compound & space group & case & method & remark & result & experiment \\
\hline
TiO$_2$(B) & #12 & (001) slab, 6.3 Å film & GGA-PBEsol & - & CBM depth below vacuum 4.39 eV & TiO2 (rutile, P42/mnm): electron affinity = 3.9 eV (approximate) \\
Au4Pb2AsP2Sb & Cm & - & GGA-PBEsol & - & volume per atom 23.7 Å3/atom & - \\
VWN$_2$ & #44 & substitutional Ni impurity at the vanadium site, 1 in 8 & GGA-PBEsol & - & substitution energy E$_{sub}$ 2.61 eV & - \\
YGa$_3$ & #194 & - & GGA-PBEsol & - & formation energy from the elements -0.60 eV per atom & - \\
NaTiO2 & R3m & Co substituting for Ti, 1 in 7 & r²SCAN & - & substitution energy E$_{sub}$ 2.16 eV & - \\
Ga$_2$TeS & #31 & - & GGA-PBE & - & formation energy from the elements -0.39 eV per atom & - \\
InGaAlAs$_3$ (11-20) surface & #156 & 4.2 Å film & HSE & - & calculated energy band gap 2.44 eV & - \\
filled skutterudite LaFe$_4$P$_{12}$ & - & substitutional Ni impurity at the Fe site, 12.5% Ni & GGA-PBEsol & - & a-axis length 7.748 angstrom; average distance from the dopant site to its 6 nearest neighbors 2.275 angstrom; per-atom volume change ΔV/V$_0$ 0.189 % & - \\
Co$_6$PdPtSi$_8$ & #146 & - & r2SCAN+rVV10 & - & calculated energy band gap 0.00 eV & - \\
cubic CoSe2 & Pa-3 & (001) surface, 11.7 Å film & GGA-PBE & doubtful & E$_{vac}$ − E$_F$ 4.66 eV & - \\
InAl$_2$N$_2$As (11-20) surface & #156 & 3.5 Å film & r2SCAN+D3(BJ) & - & CBM depth below vacuum 3.60 eV & - \\
NiB & - & (001) surface slab, about 9 Å thick, with Al for the outermost B & GGA-PBEsol & - & mean NN distance 2.016 angstrom; thickness d from the bottommost to the topmost atom 9.028 angstrom; nearest-neighbour distance from a substitution site to the rest of the slab 2.304 angstrom & - \\
InB$_3$Sb$_4$ & #25 & - & r²SCAN & - & DOS within ~0.4 eV of E$_F$ 0.139 states/eV per atom & - \\
Mo3WSi8 & Immm & - & PET-MAD-S 1.6 (machine-learned potential) & - & volume per atom 13.3 Å3/atom & - \\
NbSn$_2$Se$_6$ & - & freestanding sheet & PBE+rVV10L & - & calculated energy band gap 0.00 eV & - \\
monoclinic PbCrO$_4$ (001) surface & - & 10.4 Å film & GGA-PBEsol & doubtful & mean NN distance 1.778 angstrom; extent of the slab's atomic coordinates along the surface normal 9.941 angstrom; shortest interatomic distance 1.611 angstrom & - \\
Heusler Co$_2$MnGa & - & substitutional Zn impurity at the Ga site, 1 in 8 & GGA-PBE & - & substitution energy E$_{sub}$ 0.92 eV & - \\
WMoSTe3 & Pmc21 & sheet, 2 layers & PBE0@PBE & doubtful & ionization potential (IP) 4.79 eV & - \\
InGaSe$_3$ & #160 & - & r2SCAN+rVV10 & - & calculated E$_g$^dir 0.797 eV & - \\
YPtGa$_3$ & #119 & - & DFT-LDA & - & DOS within ~0.4 eV of E$_F$ 0.388 states/eV per atom & - \\
InSiGeNbO$_8$ & #119 & - & HSE06@PBE & - & calculated energy band gap 5.00 eV & - \\
WAlAs (110) surface & #107 & 9.3 Å film & GGA-PBE & - & E$_{vac}$ − E$_F$ 4.10 eV & - \\
HgTe & F-43m & (110) surface, 11.5 Å film & r²SCAN & - & CBM depth below vacuum 4.45 eV & HgTe (F-43m): electron affinity = 5.5 eV \\
MgCu$_2$SnTe$_4$ & #82 & neutral Cu vacancy (site 1 of 2), 32-atom cell, from the pure elements & RPBE & doubtful: it includes the strain energy of another functional's geometry & defect formation enthalpy ΔH$_f$ 0.38 eV & - \\